At the CCSD(T)//ωB97X-D3(BJ) level, the gas-phase dissociative ionization e⁻ + PhCN → C7H4N (SMILES N#Cc1[c]cccc1) + H⁺ + 2 e⁻ (parent molecule: benzonitrile) shows a reaction threshold energy from thermochemistry at 0 K of 18.47 eV.
According to detailed balance with unit sticking on optB88-vdW//rev-vdW-DF2, Si-terminated IrSi(011) slab (axes b < a < c) carrying adsorbed IrH(PF₃)₄ (remark: the same calculation in rev-vdW-DF2 missed its lab check on binding energies) has a common logarithm of the desorption rate coefficient k_des in s⁻¹ at 200 °C of 7.3, a common logarithm of the desorption rate coefficient k_des in s⁻¹ at 300 °C of 9.3 and a common logarithm of the desorption rate coefficient k_des in s⁻¹ at 400 °C of 10.7.
At the ωB97M-V//r2SCAN+rVV10 level, the etch step (*Si)2(*SiH)GeF + HF(g) + H2O(g) → (*Si)2GeF2 + *SiH2 + H2O(g) (HF breaking the Ge-Si dimer bond, with H2O as the proton's relay) on Si0.5Ge0.5(100)-(2×1), with one H on each dimer atom (at a site where one Ge atom starts bonded to F at 1.76, Si at 2.40, Si at 2.41, Si at 2.45 Å, 1.22 nm² cell) (remark: not checked against measurements; one random arrangement of the alloy) shows a coadsorption energy of the two molecules before reaction (negative = bound) of -0.92 eV, an overall reaction energy, separated reactants to separated products of -0.80 eV, a reaction energy to the adsorbed products, referenced to the separated reactants, excluding desorption of -1.11 eV and a desorption energy of the volatile product of 0.31 eV.
According to r2SCAN+rVV10, lanthanum-doped tetragonal Hf₀.₅Zr₀.₅O₂ (space group P42/nmc) with La on 6.25% of its cation sites and compensating vacancies on 1.56% of its O sites (in-plane lattice fixed to the polar phase's (111) plane at 0% biaxial strain, most stable orientation of this phase, one Hf₁₅Zr₁₅La₂O₆₃ special quasirandom structure) (remark: not checked against measurements; the tetragonal cell is distorted, and is tetragonal only on average) has a short lattice constant of the pseudocubic cell of 5.109 Å, an intermediate pseudocubic lattice parameter of 5.119 Å and a longest pseudocubic lattice constant of 5.222 Å.
At the binary-encounter-Bethe (BEB) theory on Hartree-Fock orbitals with an ωB97M-V threshold level, gaseous TiCl2(OEt) (name: dichloro(ethoxo)titanium) (remark: not checked against measurements; Hartree-Fock's electronic state may differ from DFT's) shows a σ_ion (total, electron impact, 10 eV) of 0.290 Å², a σ_ion (total, electron impact, 12 eV) of 0.682 Å², a σ_ion (total, electron impact, 15 eV) of 2.25 Å², a σ_ion (total, electron impact, 20 eV) of 5.92 Å², a σ_ion (total, electron impact, 30 eV) of 11.0 Å² and a σ_ion (total, electron impact, 50 eV) of 15.3 Å².
At the detailed balance with unit sticking on optB88-vdW//rev-vdW-DF2 level, the BH₂F adsorbate on Mo(110) (remark: the same calculation in rev-vdW-DF2 missed its lab check on binding energies) shows a common logarithm of the desorption rate coefficient k_des in s⁻¹ at 200 °C of -3.5, a common logarithm of the desorption rate coefficient k_des in s⁻¹ at 300 °C of 0.1 and a common logarithm of the desorption rate coefficient k_des in s⁻¹ at 400 °C of 2.5.
According to r2SCAN+rVV10, the reaction Al (second layer) + Ge (top layer) → Al (top layer) + Ge (second layer) (direct exchange between the top two layers; the two bonded atoms swap places directly, with no adatom or vacancy to help) on clean Si(001)-2×1, with its top layer of Ge (2.36 nm² cell) has a zero-point correction to the activation barrier (from an intermediate) of -0.04 eV and a ZPE contribution to the reaction energy ΔE of -0.01 eV.
According to r2SCAN+rVV10, the reaction C4H9S* + H2O → BuSH + OH* at a full inhibitor layer of butanethiol (bound by BuSH + OH* → C4H9S* + H2O; 4.1 per nm²) on amorphous WO₃ with an OH density of 4.1 nm⁻², as a model of native W oxide (A = 1.46 nm² per cell) (remark: this method missed its lab check on layers' densities and losses; one patch of a glass that a learned potential made) has a final-state energy with products adsorbed, relative to reactants at infinite separation of -0.64 eV, an overall reaction energy, separated reactants to separated products of -0.08 eV and an E_des of the gaseous product of 0.55 eV.
According to HSE06 on r2SCAN geometries, substitutional Mn on the Ga site at the P-core 30° Shockley partial in GaP in F4̄3m (Burgers vector 1/6⟨112⟩, line along ⟨110⟩, glide plane (111), core structure: glide set, with its core atoms paired along the line, one defect per 15.4 Å of line) (remark: not checked against measurements) has a lowest-formation-energy charge state in the dislocation core, EF at midgap of -1 e, an equilibrium charge state q in the bulk for EF = E_VBM + Eg/2 of -1 e and a (0/-1) transition level above the bulk valence band maximum for the defect in bulk material of 0.23 eV.
According to r²SCAN, an O atom (bonded to 2 In and 1 Ga; 2.99 Å from the defect) at an O vacancy holding one H (charge -1; as H on metal; the missing O was bonded to 1 In, 1 Ga and 1 Zn; nearest metals In at 1.7 Å, In at 2.0 Å, In at 2.3 Å, Zn at 2.3 Å and Zn at 3.7 Å) in amorphous In-Ga-Zn oxide (In:Ga:Zn = 5:1:6) (remark: such values missed their lab check; a learned potential made the glass; the structure isn't a minimum in HSE06; metals trap two of the electrons, and in HSE06 such forms are almost never as stable as charge +1) has a C_Q (e²qQ/h) of ¹⁷O of -4.33 MHz and an asymmetry parameter η of the electric field gradient tensor of 0.78.
At the LC-ωPBE-D3(BJ)/SMD//B3LYP-D4 level, the reaction of aqueous HF with Ge(SiH₃)(OH)₂-H (a cluster model of SiGe) that breaks the Ge-H bond (3 extra explicit H2O, [etchant] = 1 M, direct route, no adduct) (remark: this method missed its lab check; the change with temperature is unreliable; a lower path may exist; ωB97M-V's barriers for Ge and SiGe are far above those from measured etch rates) shows a log10 k (Eyring, per bond, k in s⁻¹, 80 °C, 1 M etchant) of -6.5.
According to r²SCAN, Laves phase Mg₂Cu₃Si (remark: not checked against measurements) has a Mg-s fraction of the projected DOS at the Fermi energy of 8 %, a Mg p contribution to the projected density of states at the Fermi level of 12 %, a Cu-s fraction of the projected DOS at the Fermi energy of 8 %, a Cu p contribution to the projected density of states at the Fermi level of 19 %, a PDOS_Cu-d(EF)/ΣPDOS(EF) of 19 % and a Si-s fraction of the projected DOS at the Fermi energy of 2 %.
According to B2GP-PLYP-D3(BJ)//ωB97X-D3(BJ), the gas-phase DI channel e⁻ + SiH₃(OAc) → 2e⁻ + SiH₂(OAc)⁺ + H (remark: not checked against measurements) has a reaction threshold energy from thermochemistry at 0 K of 9.89 eV.
At the r2SCAN + T-matrix and Boltzmann transport level, Si on As's site in zinc-blende AlAs in F-43m (charge -1, no free-carrier scattering, 1e20 defects/cm³) (remark: this method missed its lab check on dopants that give free carriers; the defect's scattering is probably a little low) shows an average inverse phonon lifetime due to defects at 0.5 THz of 0.0073 ns⁻¹, an average inverse phonon lifetime due to defects at 1 THz of 0.12 ns⁻¹, an average inverse phonon lifetime due to defects at 1.5 THz of 0.63 ns⁻¹, an average inverse phonon lifetime due to defects at 2 THz of 2.1 ns⁻¹, an average inverse phonon lifetime due to defects at 3 THz of 15 ns⁻¹ and an average inverse phonon lifetime due to defects at 4 THz of 28 ns⁻¹.
At the HSE level, an Al atom (bonded to 4 O at 1.70 to 1.80 Å; 1.8 Å from the defect's centre; 3.3 Å into the amorphous Al2O3 from the interface) at an O vacancy (charge +2; 5.1 Å into the amorphous Al2O3 from the interface) in a stack of amorphous InGaZn₄O₇ capped with amorphous Al₂O₃ (remark: one small model of the interface; includes a wider rearrangement of the stack) shows a ground-state IAO charge of Al of 1.38 e.
At the r2SCAN on HSE06 geometries level, the (N_{O} + N_{O}) complex in monoclinic HfO₂ (charge -1, spin 1/2, on the O site with 4 Hf at a mean 2.20 Å and the O site with 4 Hf at a mean 2.20 Å, about Ci symmetry, nucleus: N with 4 Hf at 2.11 to 2.25 Å, part of the defect and with the most spin, mean of 2 alike) (remark: this charge is never the stable one; in a test radical the isotropic part was over 25% off the all-electron value) shows an isotropic ¹⁴N hfcc of 29.1 MHz and a ¹⁴N dipolar HFCC A_dip (A∥ = A_iso + 2A_dip) of 20.3 MHz.